Computed values

Sr2YTcO6 [#14] / DFT-r2SCAN / Tc local moment 1.11 Bohr magnetons
LiTi2O4 [#12] / r2SCAN+U / EFG tensor eigenvalue Vzz for Li -0.119 ×10²¹ V/m² / ηQ(Li) 0.97 / absolute value of the nuclear quadrupole coupling constant of lithium 0.115 MHz / Li NQR frequency ν_NQR (highest line) 0.066 MHz
Cr3Ni2Rh6 [#2] / DFT-r2SCAN / 3d-projected electron count per Cr site in the occupied bands 4.9 / normalized first moment of the occupied Cr 3d projected density of states about EF -2.21 eV / 3d-projected electron count per Ni site in the occupied bands 8.8 / normalized first moment of the occupied Ni 3d projected density of states about EF -1.99 eV / 4d-projected electron count per Rh site in the occupied bands 8.2 / normalized first moment of the occupied Rh 4d projected density of states about EF -3.07 eV
Zr5Sb4 [#193] / DFT-r2SCAN / reflectivity for light of wavelength 450 nm 41 % / reflectivity for light of wavelength 550 nm 44 % / reflectivity for light of wavelength 633 nm 53 % / reflectivity for light of wavelength 650 nm 54 %
In6Br5Cl [Immm] / r2SCAN+rVV10 / valence-band separation Ev1 − Ev2 0.48 eV
BaMg2Ga [Cmcm] / DFT-r2SCAN / plasma frequency 3.16 eV / r.m.s. Fermi speed 4.45 ×10⁵ m/s / λ × ρ0 23.3 ×10⁻¹⁶ Ω m² / minimum plasma frequency 2.83 eV / ħω_p (max) 3.64 eV / resistivity–mean free path product along the best axis 18.8 ×10⁻¹⁶ Ω m²
La2IrSn [#11] / DFT-r2SCAN / reflectivity for light of wavelength 450 nm 44 % / reflectivity for light of wavelength 550 nm 40 % / reflectivity for light of wavelength 633 nm 43 % / reflectivity for light of wavelength 650 nm 45 %
RhPt5In2 [Pbam] / DFT-r2SCAN / ε2^inter(0.5 eV) 34 / ε2^inter(0.75 eV) 37 / ε2^inter(1 eV) 33 / ε2^inter(1.25 eV) 28 / ε2^inter(1.5 eV) 25 / ε2^inter(2 eV) 39
FrHg [#63] / DFT-r2SCAN / formation energy -0.2 eV/atom
Nb6VPt [#200] / DFT-r2SCAN / reflectivity for light of wavelength 450 nm 61 % / reflectivity for light of wavelength 550 nm 67 % / reflectivity for light of wavelength 633 nm 67 % / reflectivity for light of wavelength 650 nm 67 %
LaMgAu4In2 [R-3m] / DFT-r2SCAN / average Bader charge of La 1.68 e / average Bader charge of Mg 1.63 e / average Bader charge of Au -1.09 e / average Bader charge of In 0.53 e
CaPt2Ga4 [#62] / DFT-r2SCAN / ρλ figure of merit along the worst transport axis 41.4 ×10⁻¹⁶ Ω m²